{"formula": "anatase TiO2 with 1 Ga for Ti and 1 Sb for Ti in 16 formula units", "case": "lowest arrangement found, stress-free, space group Pm, the ideal anatase cell's axes a ≤ b", "xc": "DFT (LDA)", "remark": "the same calculation in PBEsol on the r2SCAN+rVV10 structure missed its lab check", "ε∞ along a": 6.42, "ε∞ along b": 6.36, "high-frequency relative permittivity parallel to the c axis": 5.95}
{"formula": "perovskite BaTiO3/BaSnO3 (111) superlattice", "case": "alternating 2 and 2 cation layers, zero stress, space group R-3m, pseudocubic axes with a ≤ b ≤ c", "xc": "PBEsol on r²SCAN+rVV10 geometries", "remark": "this method missed its lab check; its symmetry isn't settled", "ε∞ along a": 5.49, "ε∞ along b": 5.49, "high-frequency relative permittivity parallel to the c axis": 5.49}
{"formula": "rutile-phase TiO2 containing 2 Zn and 4 Sb in place of Ti atoms per 12 formula units", "case": "lowest arrangement found, stress-free, space group Cmmm, the ideal rutile cell's axes a ≤ b", "xc": "DFT (LDA)", "remark": "the same calculation in PBEsol on the r2SCAN+rVV10 structure missed its lab check", "ε∞ along a": 5.54, "ε∞ along b": 5.54, "high-frequency relative permittivity parallel to the c axis": 6.29}
{"formula": "(Zn, La) co-substituted perovskite SrZrO3 (1 Zn on Zr sites and 2 La on Sr sites per 8 formula units)", "case": "most favorable arrangement found, cell and ions relaxed, space group P1, referred to pseudo-cubic axes a ≤ b ≤ c", "xc": "DFT (LDA)", "remark": "the same calculation in PBEsol on the r2SCAN+rVV10 structure missed its lab check", "ε∞ along a": 4.71, "ε∞ along b": 4.78, "high-frequency relative permittivity parallel to the c axis": 4.76}
{"formula": "perovskite-phase PbTiO3", "case": "(111) film, +2% equibiaxial in-plane strain, Cm phase, pseudocubic axes labelled so that a ≤ b ≤ c", "xc": "PBEsol on r²SCAN+rVV10 geometries", "remark": "this method missed its lab check", "ε∞ along a": 7.33, "ε∞ along b": 7.33, "high-frequency relative permittivity parallel to the c axis": 7.00}
{"formula": "(In, F) co-substituted perovskite BaZrO3 (1 In on Zr sites and 1 F on O sites per 8 formula units)", "case": "most stable configuration found, stress-free, Pm symmetry, pseudocubic setting (a ≤ b ≤ c)", "xc": "DFT (LDA)", "remark": "the same calculation in PBEsol on the r2SCAN+rVV10 structure missed its lab check", "ε∞ along a": 4.77, "ε∞ along b": 4.70, "high-frequency relative permittivity parallel to the c axis": 4.84}
{"formula": "perovskite-phase KNbO3", "case": "(110) film, -2% biaxial epitaxial strain, Amm2, apc ≤ bpc", "xc": "PBEsol on r²SCAN+rVV10 geometries", "remark": "this method missed its lab check", "ε∞ along a": 5.37, "ε∞ along b": 5.37, "high-frequency relative permittivity parallel to the c axis": 5.98}
{"formula": "anatase-based superlattice with TiO2 and ZrO2 layers parallel to the (001) plane", "case": "cation planes per layer: 2 and 1 alternating, stress: 0, space group: C2/c, axes: ideal anatase cell, a ≤ b", "xc": "DFT-PBEsol", "remark": "the same calculation in PBEsol on the r2SCAN+rVV10 structure missed its lab check", "ε∞ along a": 5.75, "ε∞ along b": 5.75, "high-frequency relative permittivity parallel to the c axis": 5.34}
{"formula": "rutile TiO2 with 1 Be for Ti and 1 W for Ti in 16 formula units", "case": "lowest arrangement found, stress-free, space group P1, the ideal rutile cell's axes a ≤ b", "xc": "DFT-PBEsol", "remark": "the same calculation in PBEsol on the r2SCAN+rVV10 structure missed its lab check; the rutile cell is partly reconstructed; the rutile cell can't hold a distortion that may lower it", "ε∞ along a": 6.75, "ε∞ along b": 6.83, "high-frequency relative permittivity parallel to the c axis": 7.80}
{"formula": "perovskite BaTiO3 with 4 K for Ba and 4 Ta for Ti in 8 formula units", "case": "one quasi-random cell, stress-free, space group Cc, pseudocubic axes a ≤ b ≤ c", "xc": "DFT (LDA)", "remark": "the same calculation in PBEsol on the r2SCAN+rVV10 structure missed its lab check", "ε∞ along a": 5.76, "ε∞ along b": 5.65, "high-frequency relative permittivity parallel to the c axis": 5.65}
{"formula": "perovskite BaZrO3 supercell of 8 formula units with 1 O replaced by N and another 1 by F", "case": "lowest-energy configuration found, zero stress, Pmm2, pseudocubic axes a ≤ b ≤ c", "xc": "DFT (LDA)", "remark": "the same calculation in PBEsol on the r2SCAN+rVV10 structure missed its lab check; its symmetry isn't settled", "ε∞ along a": 4.92, "ε∞ along b": 4.99, "high-frequency relative permittivity parallel to the c axis": 4.95}
{"formula": "rock-salt-structured MgO with 2 Ti-for-Mg substitutions and 2 Mg vacancies among 16 formula units", "case": "lowest-energy config. found, stress = 0, SG C2/m, pseudocubic a ≤ b ≤ c", "xc": "DFT (LDA)", "remark": "the same calculation in PBEsol on the r2SCAN+rVV10 structure missed its lab check", "ε∞ along a": 3.74, "ε∞ along b": 3.68, "high-frequency relative permittivity parallel to the c axis": 3.60}